Relaxed structures from a DFT study of the ligand transfer F* + SnCl2 → Cl* + SnFCl, which hands Cl to a top Li atom (originally bonded to 5 F) on LiF(100)

They can include metastable forms and reference structures, such as a clean host or a free molecule. Learned potentials proposed many of the starting structures, and made any amorphous part.

A slab (Cl2F75Li75Sn), relaxed in r2SCAN+rVV10 with the first 60 atoms held:
153
Lattice="11.5842 0 0 -5.4514 10.2214 0 0 0 25" pbc="T T F"
F 0 0 6
F 2.726 0.682 6.001
F 5.452 1.363 6.001
F 8.177 2.044 6.001
F -0.681 2.726 6
F 2.045 3.407 6.001
F 4.77 4.088 6
F 7.496 4.77 6
F -1.363 5.451 6
F 1.363 6.133 6.001
F 4.089 6.814 6
F 6.814 7.496 6
F -2.044 8.177 6
F 0.682 8.859 6
F 3.407 9.54 6
Li 7.155 0.34 6.057
Li 9.881 1.022 6.057
Li 1.022 1.703 6.057
Li 3.748 2.385 6.057
Li 6.473 3.066 6.057
Li 9.199 3.748 6.058
Li 0.341 4.429 6.057
Li 3.066 5.111 6.057
Li 5.792 5.792 6.057
Li -3.066 6.473 6.057
Li -0.341 7.155 6.058
Li 2.385 7.836 6.057
Li 5.111 8.518 6.057
Li -3.748 9.199 6.057
Li -1.022 9.881 6.058
Li 0 0 7.998
F 7.155 0.341 8.009
Li 2.725 0.681 7.998
F 9.881 1.022 8.008
Li 5.451 1.363 7.999
F 1.023 1.704 8.008
Li 8.177 2.044 7.998
F 3.748 2.385 8.009
Li -0.682 2.725 7.998
F 6.474 3.067 8.008
Li 2.044 3.407 7.998
F 9.2 3.748 8.008
Li 4.77 4.088 7.998
F 0.341 4.429 8.008
Li 7.495 4.77 7.998
F 3.067 5.111 8.009
Li -1.363 5.451 7.998
F 5.793 5.792 8.008
Li 1.363 6.133 7.998
F -3.066 6.474 8.008
Li 4.088 6.814 7.998
F -0.34 7.155 8.008
Li 6.814 7.495 7.998
F 2.385 7.837 8.009
Li -2.045 8.177 7.998
F 5.111 8.518 8.008
Li 0.681 8.858 7.998
F -3.747 9.199 8.008
Li 3.407 9.54 7.998
F -1.022 9.881 8.008
F 0.001 0 9.991
Li 7.157 0.34 9.997
F 2.728 0.681 9.99
Li 9.879 1.02 9.997
F 5.456 1.369 9.998
Li 1.026 1.701 9.993
F 8.176 2.052 9.998
Li 3.749 2.389 10
F -0.685 2.729 9.996
Li 6.466 3.058 9.993
F 2.045 3.408 9.992
Li 9.206 3.742 9.986
F 4.779 4.091 10
Li 0.345 4.431 9.994
F 7.495 4.77 9.981
Li 3.068 5.108 10.001
F -1.368 5.449 9.995
Li 5.781 5.797 9.993
F 1.362 6.132 9.992
Li -3.064 6.481 9.986
F 4.094 6.811 9.998
Li -0.337 7.155 9.993
F 6.815 7.488 9.999
Li 2.384 7.838 9.995
F -2.048 8.17 9.994
Li 5.111 8.52 9.997
F 0.678 8.859 9.989
Li -3.75 9.201 9.996
F 3.408 9.541 9.991
Li -1.021 9.883 9.993
Li 7.474 4.765 11.881
F 7.157 0.344 11.975
Li 2.73 0.684 11.991
F 9.885 1.029 11.973
Li 5.451 1.364 11.992
F 1.025 1.703 11.973
Li 8.165 2.043 12.003
F 3.749 2.386 11.977
Li -0.666 2.715 11.981
F 6.494 3.094 12.019
Li 2.054 3.407 11.993
F 9.176 3.771 11.999
Li 4.782 4.093 12.026
F 0.334 4.427 11.978
F 3.066 5.111 11.977
Li -1.356 5.452 11.988
F 5.821 5.779 12.019
Li 1.368 6.135 11.99
F -3.077 6.442 12
Li 4.086 6.815 11.994
F -0.349 7.15 11.977
Li 6.801 7.491 12.003
F 2.375 7.841 11.966
Li -2.039 8.191 11.978
F 5.111 8.52 11.975
Li 0.683 8.864 11.989
F -3.743 9.195 11.973
Li 3.406 9.54 11.992
F -1.026 9.873 11.965
Li 6.133 10.217 11.99
Li 9.88 1.007 13.933
F 5.431 1.323 13.938
Li 1.03 1.7 13.934
Li 9.284 3.69 13.907
Li 0.363 4.431 13.934
Li -3.018 6.564 13.906
F 4.049 6.841 13.939
Li -0.32 7.161 13.933
Li 2.381 7.841 13.932
Li -3.757 9.215 13.932
Li -1.022 9.881 13.931
F 11.583 0 13.979
Li 7.158 0.332 13.954
F 2.718 0.679 13.98
F 8.201 2.061 13.957
Li 3.742 2.384 13.954
F -0.666 2.723 13.984
F 2.044 3.407 13.982
F 4.774 4.091 13.973
Li 3.063 5.108 13.954
F -1.38 5.446 13.995
F 1.351 6.128 13.981
F 6.84 7.496 13.958
F -2.032 8.184 13.982
Li 5.106 8.526 13.955
F 0.684 8.85 13.978
F 3.405 9.55 13.979
Li 6.402 2.95 14.084
Li 5.673 5.862 14.086
F 7.547 4.783 14.461
Cl 6.468 2.678 16.674
Sn 7.64 4.804 16.665
Cl 5.61 6.137 16.676

A slab (Cl2F75Li75Sn), relaxed in r2SCAN+rVV10 with the first 60 atoms held:
153
Lattice="11.5842 0 0 -5.4514 10.2214 0 0 0 25" pbc="T T F"
F 0 0 6
F 2.726 0.682 6.001
F 5.452 1.363 6.001
F 8.177 2.044 6.001
F -0.681 2.726 6
F 2.045 3.407 6.001
F 4.77 4.088 6
F 7.496 4.77 6
F -1.363 5.451 6
F 1.363 6.133 6.001
F 4.089 6.814 6
F 6.814 7.496 6
F -2.044 8.177 6
F 0.682 8.859 6
F 3.407 9.54 6
Li 7.155 0.34 6.057
Li 9.881 1.022 6.057
Li 1.022 1.703 6.057
Li 3.748 2.385 6.057
Li 6.473 3.066 6.057
Li 9.199 3.748 6.058
Li 0.341 4.429 6.057
Li 3.066 5.111 6.057
Li 5.792 5.792 6.057
Li -3.066 6.473 6.057
Li -0.341 7.155 6.058
Li 2.385 7.836 6.057
Li 5.111 8.518 6.057
Li -3.748 9.199 6.057
Li -1.022 9.881 6.058
Li 0 0 7.998
F 7.155 0.341 8.009
Li 2.725 0.681 7.998
F 9.881 1.022 8.008
Li 5.451 1.363 7.999
F 1.023 1.704 8.008
Li 8.177 2.044 7.998
F 3.748 2.385 8.009
Li -0.682 2.725 7.998
F 6.474 3.067 8.008
Li 2.044 3.407 7.998
F 9.2 3.748 8.008
Li 4.77 4.088 7.998
F 0.341 4.429 8.008
Li 7.495 4.77 7.998
F 3.067 5.111 8.009
Li -1.363 5.451 7.998
F 5.793 5.792 8.008
Li 1.363 6.133 7.998
F -3.066 6.474 8.008
Li 4.088 6.814 7.998
F -0.34 7.155 8.008
Li 6.814 7.495 7.998
F 2.385 7.837 8.009
Li -2.045 8.177 7.998
F 5.111 8.518 8.008
Li 0.681 8.858 7.998
F -3.747 9.199 8.008
Li 3.407 9.54 7.998
F -1.022 9.881 8.008
F 0 0 9.992
Li 7.157 0.337 9.994
F 2.728 0.68 9.989
Li 9.882 1.018 9.994
F 5.457 1.37 9.993
Li 1.026 1.701 9.993
F 8.177 2.05 9.995
Li 3.746 2.386 9.996
F -0.685 2.728 9.995
Li 6.469 3.061 9.986
F 2.045 3.406 9.99
Li 9.207 3.745 9.987
F 4.777 4.092 9.998
Li 0.343 4.432 9.996
F 7.496 4.771 9.981
Li 3.064 5.111 9.997
F -1.371 5.449 9.998
Li 5.784 5.8 9.994
F 1.362 6.132 9.99
Li -3.063 6.483 9.994
F 4.093 6.812 9.998
Li -0.339 7.154 9.997
F 6.816 7.487 10.001
Li 2.383 7.837 9.995
F -2.048 8.171 9.997
Li 5.114 8.518 10
F 0.679 8.861 9.988
Li -3.751 9.198 10.001
F 3.408 9.542 9.992
Li -1.024 9.879 9.993
Li 7.491 4.791 11.884
F 7.156 0.35 11.977
Li 2.726 0.677 11.99
F 9.88 1.029 11.978
Li 5.443 1.352 11.977
F 1.025 1.703 11.973
Li 8.18 2.037 11.988
F 3.753 2.383 11.972
Li -0.664 2.718 11.98
F 6.496 3.091 11.998
Li 2.048 3.409 11.99
F 9.169 3.758 11.999
Li 4.767 4.102 12.001
F 0.337 4.422 11.973
F 3.064 5.11 11.975
Li -1.366 5.463 12.003
F 5.818 5.773 12.019
Li 1.362 6.135 11.993
F -3.081 6.443 12.02
Li 4.086 6.817 11.992
F -0.342 7.153 11.973
Li 6.816 7.485 12.025
F 2.376 7.844 11.965
Li -2.045 8.178 11.992
F 5.11 8.52 11.976
Li 0.678 8.855 11.99
F -3.747 9.199 11.975
Li 3.409 9.535 11.991
F -1.017 9.888 11.964
Li -5.446 10.213 11.993
Li 7.16 0.321 13.934
Li 9.89 1.003 13.936
Li 1.029 1.699 13.936
Li 3.73 2.385 13.934
Li 6.412 2.984 13.905
Li 9.292 3.699 13.906
Li 0.356 4.438 13.937
F 4.046 6.838 13.938
Li 2.377 7.837 13.934
F -2.018 8.215 13.938
Li -1.022 9.88 13.931
F 0.001 0.001 13.982
F 2.725 0.69 13.981
F 5.451 1.349 13.983
F 8.175 2.063 13.995
F -0.671 2.713 13.984
F 2.046 3.41 13.983
F 4.781 4.064 13.955
Li 3.059 5.113 13.955
F -1.366 5.423 13.958
F 1.353 6.131 13.979
Li -0.334 7.156 13.955
F 6.814 7.493 13.973
Li 5.112 8.522 13.954
F 0.69 8.86 13.979
Li -3.749 9.206 13.956
F 3.406 9.553 13.981
Li 5.675 5.862 14.08
Li -3.002 6.593 14.077
F 7.502 4.721 14.454
Sn 7.527 4.625 16.657
Cl 5.388 5.774 16.669
Cl -2.743 6.666 16.67

A slab (ClF74Li75), relaxed in r2SCAN+rVV10 with the first 60 atoms held:
150
Lattice="11.5842 0 0 -5.4514 10.2214 0 0 0 25" pbc="T T F"
F 0 0 6
F 2.726 0.682 6.001
F 5.452 1.363 6.001
F 8.177 2.044 6.001
F -0.681 2.726 6
F 2.045 3.407 6.001
F 4.77 4.088 6
F 7.496 4.77 6
F -1.363 5.451 6
F 1.363 6.133 6.001
F 4.089 6.814 6
F 6.814 7.496 6
F -2.044 8.177 6
F 0.682 8.859 6
F 3.407 9.54 6
Li 7.155 0.34 6.057
Li 9.881 1.022 6.057
Li 1.022 1.703 6.057
Li 3.748 2.385 6.057
Li 6.473 3.066 6.057
Li 9.199 3.748 6.058
Li 0.341 4.429 6.057
Li 3.066 5.111 6.057
Li 5.792 5.792 6.057
Li -3.066 6.473 6.057
Li -0.341 7.155 6.058
Li 2.385 7.836 6.057
Li 5.111 8.518 6.057
Li -3.748 9.199 6.057
Li -1.022 9.881 6.058
Li 0 0 7.998
F 7.155 0.341 8.009
Li 2.725 0.681 7.998
F 9.881 1.022 8.008
Li 5.451 1.363 7.999
F 1.023 1.704 8.008
Li 8.177 2.044 7.998
F 3.748 2.385 8.009
Li -0.682 2.725 7.998
F 6.474 3.067 8.008
Li 2.044 3.407 7.998
F 9.2 3.748 8.008
Li 4.77 4.088 7.998
F 0.341 4.429 8.008
Li 7.495 4.77 7.998
F 3.067 5.111 8.009
Li -1.363 5.451 7.998
F 5.793 5.792 8.008
Li 1.363 6.133 7.998
F -3.066 6.474 8.008
Li 4.088 6.814 7.998
F -0.34 7.155 8.008
Li 6.814 7.495 7.998
F 2.385 7.837 8.009
Li -2.045 8.177 7.998
F 5.111 8.518 8.008
Li 0.681 8.858 7.998
F -3.747 9.199 8.008
Li 3.407 9.54 7.998
F -1.022 9.881 8.008
F 8.188 2.034 9.947
F 11.582 0 10.002
Li 7.136 0.336 9.977
F 2.724 0.678 10.001
Li 9.893 1.014 9.976
F 5.454 1.355 9.988
Li 1.031 1.705 9.996
Li 3.758 2.387 10.007
F -0.682 2.719 9.995
Li 6.449 3.085 9.976
F 2.04 3.403 10.001
Li 9.199 3.768 9.978
F 4.761 4.09 9.987
Li 0.348 4.427 9.997
F 7.504 4.769 9.983
Li 3.075 5.112 10.006
F -1.361 5.448 9.996
Li 5.795 5.788 10.01
F 1.36 6.137 9.997
Li -3.083 6.465 10.009
F 4.085 6.826 10
Li -0.343 7.156 9.988
F 6.814 7.5 10
Li 2.394 7.834 10.003
F -2.041 8.175 10.001
Li 5.11 8.506 10.004
F 0.686 8.864 10.001
Li -3.74 9.185 9.997
F 3.404 9.55 10.005
Li -1.022 9.892 10.006
Li 8.139 2.08 11.79
F 6.502 3.044 11.902
F 7.169 0.383 12.026
Li 2.746 0.677 11.993
F 9.848 1.042 12.01
F 1.006 1.693 11.996
F 3.748 2.371 11.987
Li -0.684 2.72 11.979
Li 2.059 3.414 11.998
F 9.207 3.704 11.984
Li 4.821 4.103 12.028
F 0.326 4.417 11.991
F 3.044 5.128 11.978
Li -1.361 5.474 11.965
F 5.79 5.796 11.961
Li 1.37 6.135 11.991
F -3.064 6.452 12.003
Li 4.113 6.792 12.022
F -0.339 7.156 11.97
Li 6.804 7.44 12.025
F 2.381 7.87 12.002
Li -2.053 8.163 12.004
F 5.101 8.545 12.008
Li 0.66 8.844 11.97
F -3.737 9.189 11.983
Li 3.397 9.556 11.996
F -1.003 9.887 12.004
Li -5.408 10.191 11.962
Li 5.48 1.433 12.056
Li 7.432 4.729 12.062
Li 7.004 0.174 13.936
Li 10.091 0.902 13.904
Li 1.083 1.689 13.948
Li 3.763 2.393 13.945
Li 9.34 3.936 13.898
F 4.659 4.095 13.909
Li 0.384 4.459 13.945
Li -0.353 7.152 13.942
F 2.751 0.682 13.99
F -0.82 2.675 14.023
F 1.988 3.387 13.988
F 7.624 4.595 13.961
Li 3.061 5.112 13.975
F -1.307 5.485 13.98
F 1.37 6.13 13.984
Li -3.11 6.45 13.998
F 4.053 6.901 14.007
F 6.81 7.487 13.998
Li 2.364 7.8 13.958
F -2.051 8.17 13.992
Li 5.139 8.505 13.951
F 0.658 8.811 13.995
Li -3.724 9.166 13.952
F 3.364 9.726 14.038
Li -1.054 9.873 13.963
F -5.395 10.192 13.99
F 5.534 1.363 14.078
Li 5.678 5.949 14.431
Li 6.201 3.571 14.755
Cl 5.958 4.992 16.519
